We ran PBE on V$_3$Co$_2$NiSi$_3$ in P3m1 (-0.8% [1$\bar{1}$00] uniaxial strain) and found that its mean transverse strain is 0.219 %.
We ran PBE on Al3PAsSb in P3m1 (-2% uniaxial strain along [11-20]) and found that its mean transverse strain is 0.470 %.
We ran PBE on Al$_2$NP in R3m (-0.75% [0001] uniaxial strain) and found that its mean transverse strain is 0.168 %.
We ran PBE on MnFeNi$_6$ in P4/mmm (+3.6% [001] uniaxial strain) and found that its mean transverse strain is -1.173 %.
We ran r2SCAN on ordered AlAs$_{0.5}$Sb$_{0.5}$ in R3m (+2% [11$\bar{2}$0] uniaxial strain) and found that its mean transverse strain is -0.481 %.
When Ti$_2$VCN$_2$ in P$\bar{3}$m1 (-1.6% [0001] uniaxial strain) is calculated with PBE (remark: doubtful), the mean transverse strain is 0.403 %.
When ordered Si$_{0.5}$Ge$_{0.25}$Sn$_{0.25}$ in R3m (-1.5% [11$\bar{2}$0] uniaxial strain) is calculated with PBE, the mean transverse strain is 0.334 %.
When tin nitride in P31c (-2.4% [1$\bar{1}$00] uniaxial strain) is calculated with PBEsol, the mean transverse strain is 0.782 %.
When SnGe$_3$SSe$_3$ in Pm (+3.6% [010] uniaxial strain) is calculated with rev-vdW-DF2, the mean transverse strain is -1.410 %.
We ran PBEsol on HfZrTiN3 in P3m1 (+2.4% uniaxial strain along [11-20]) and found that its mean transverse strain is -0.616 %.
We ran PBEsol on Na$_2$PF in P3 (-1.5% [0001] uniaxial strain) and found that its mean transverse strain is 0.668 %.
When PbSnO$_2$ in P4mm (-1% [001] uniaxial strain) is calculated with PBE+D3(BJ), the mean transverse strain is 0.122 %.
We ran PBE+D3(BJ) on alpha-tin monoxide (+2.4% [001] uniaxial strain) and found that its mean transverse strain is -0.167 %.
We ran PBEsol on ordered Sn$_{0.25}$Si$_{0.75}$ in R3m (+1.5% [0001] uniaxial strain) and found that its mean transverse strain is -0.303 %.
We ran r2SCAN on NaYbS2 in R-3m (-1% uniaxial strain along [0001]) and found that its mean transverse strain is 0.178 %.
We ran PBE on Co$_3$PdGeSi$_3$ in R3 (-3.6% [0001] uniaxial strain) and found that its mean transverse strain is 1.156 %.
When Y2InGaO6 in P-6m2 (+2% uniaxial strain along [1-100]) is calculated with PBEsol, the mean transverse strain is -0.692 %.
When K$_2$TaNbO$_6$ in P4/mmm (+1.2% [001] uniaxial strain) is calculated with PBE, the mean transverse strain is -0.185 %.
When h-boron nitride (+1.5% [1$\bar{1}$00] uniaxial strain) is calculated with rVV10, the mean transverse strain is -0.100 %.
We ran PBEsol on TaNbCo6 in P-6m2 (+2.4% uniaxial strain along [0001]) and found that its mean transverse strain is -0.562 %.
We ran PBE+D3(BJ) on hafnium ditelluride in P$\bar{3}$m1 (+2.4% [0001] uniaxial strain) and found that its mean transverse strain is -0.289 %.
We ran PBE+D3(BJ) on WMo$_2$VS$_8$ in P3m1 (+3% [11$\bar{2}$0] uniaxial strain) and found that its mean transverse strain is -0.562 %.
We ran rev-vdW-DF2 on CuGeSb$_2$Te$_5$ in P3m1 (-1% [1$\bar{1}$00] uniaxial strain) and found that its mean transverse strain is 0.419 %.
We ran PBEsol on zinc telluride in P6$_3$mc (+1% [0001] uniaxial strain) and found that its mean transverse strain is -0.224 %.
We ran PBE+D3(BJ) on ordered In$_{0.25}$Ga$_{0.75}$Se in P3m1 (+1.5% [11$\bar{2}$0] uniaxial strain) and found that its mean transverse strain is -0.385 %.
When titanium disulfide in P$\bar{3}$m1 (-2.4% [1$\bar{1}$00] uniaxial strain) is calculated with PBE+D3(BJ), the mean transverse strain is 0.440 %.
When 4H-silicon carbide (+2% [0001] uniaxial strain) is calculated with PBE, the mean transverse strain is -0.157 %.
When manganese(II) sulfide in R$\bar{3}$m (-0.8% [0001] uniaxial strain) is calculated with PBE, the mean transverse strain is 0.229 %.
We ran PBEsol on AuCuSn$_2$ in P$\bar{3}$m1 (-2.4% [0001] uniaxial strain) and found that its mean transverse strain is 0.703 %.
We ran PBEsol on Zr$_4$WC$_5$ in R$\bar{3}$m (+3% [0001] uniaxial strain) and found that its mean transverse strain is -0.720 %.
We ran PBEsol on HfSiC$_2$ in P6$_3$mc (+1.5% [11$\bar{2}$0] uniaxial strain) and found that its mean transverse strain is -0.431 %.
When ordered In$_{0.5}$Ga$_{0.5}$Se in P3m1 (+1.5% [11$\bar{2}$0] uniaxial strain) is calculated with rev-vdW-DF2, the mean transverse strain is -0.388 %.